Calculated properties

β-Si3N4(0001) with 6.0 NH2 and 6.0 NH per nm², reaction N-SiH2(NEt2)* + NH2 → N-SiH(NH2)(NEt2)* + H (ligand's substitution by a radical; following N-H* + SiH2(NEt2)2 → N-SiH2(NEt2)* + HNEt2; the grafted Si is bonded to one NH of the surface), 1.50 nm² cell by r2SCAN+rVV10 -> Si-N distance at the transition state (a bond that the reaction forms) 2.23 Å, Si-H distance at the transition state (a bond that the reaction breaks) 1.56 Å, lower bound on the transition state's imaginary frequency 156 cm-1
W(110) clean surface, reaction SiH3(NiPr2) → SiH3* + NiPr2* (dissociative adsorption), 1.13 nm² surface cell by r2SCAN+rVV10 -> Si-N distance at the transition state (a bond that the reaction breaks) 2.54 Å, lower bound on the transition state's imaginary frequency 134 cm-1